Calculated properties

r2SCAN gives C_i near the interface of nitrided SiO$_2$ with polar-face 4H-SiC (2.2 Å into the amorphous SiO2 from interface 2, the C face, (000-1), of 4H-SiC against nitrided SiO2, bonded to 1 O + 1 Si at charge +2, bonded to 1 O + 2 Si at charge -2) (remark: one site in one model; one charge is only metastable; includes a wider rearrangement of the stack; its rebonding leaves an atom further out short of a bond; the defect moves or rebonds away from this site; not converged with the cell's size; the same calculation in HSE06 missed its lab check) a defect level (0/-1) above E$_V$ of 4H-SiC of 2.68 eV, a defect level (0/-2) above E$_V$ of 4H-SiC of 2.71 eV and a defect level (-1/-2) above E$_V$ of 4H-SiC of 2.74 eV.